Simulation summary

At the r²SCAN level, Ir1 O4 Ru1 (space group Cmmm) (-1.6% biaxial strain in the (010) plane) (remark: doubtful) shows a shortest distance from Ir to its first shell of neighbours of 1.972 Å.

According to MACE-MPA-0 (machine-learned potential), a sheet of Mn2PBiS6 has an energy of formation of -0.39 eV per atom.

According to GGA-PBEsol, Ca1 O6 Pb1 Ti2 (space group P4mm) (+2.4% uniaxial strain along [110]) has a volume of 12.1 Å³ per atom.

According to r2SCAN+SOC, a two-dimensional crystal of Sc2 Sn1 Te4 has an ionization potential of 5.29 eV.

According to PBE0@PBE, Ge1 N4 Si1 Sn1 (space group Cm) has a theoretical band gap of 3.02 eV.

At the GW (G0W0 from PBE) level, O6 Sn1 Sr2 Ti1 (space group P4/mmm) shows a theoretical band gap of 3.60 eV.

At the PBE+D3(BJ) level, S3 Sb2 (space group C2/m) shows a density of 4.734 g/cm³, a mean distance to the nearest neighbour of 2.514 Å, a lattice constant a of 14.01 Å, a lattice constant b of 3.796 Å, a lattice constant c of 9.003 Å and a β of the conventional cell of 95.66 °. Experiment gives S3 Sb2 (orthorhombic, Pnma) a density of 4.64 g/cm³.

According to WC, C1 O1 Sc2 (space group R3̄m) (+1.6% biaxial strain in the (0001) plane) has a density of states within about 0.2 eV of the Fermi level of 0.063 states/eV per atom.